Simulation summary

At the VASP (rev-vdW-DF2) level, ATO-framework SiO2 at T = 264 K and P = 3.5 bar (Kr alone) shows an intracrystalline diffusion barrier of 0.232 RT and a log10 of the Henry's law constant in mmol/(g bar) of 1.28.

According to our DFT code (rVV10), ATS-BPO4 (420 K, 8 bar) (CF4 alone) has an intracrystalline diffusion barrier of 1.00 RT and a log10 of the Henry's law constant in mmol/(g bar) of 1.22.

According to VASP (PBE-D3), cancrinite-type AlPO4 at 1.8 bar and 293 K (CF4 alone) has an intracrystalline diffusion barrier of 0.175 RT and a log10 of the Henry's law constant in mmol/(g bar) of 1.07.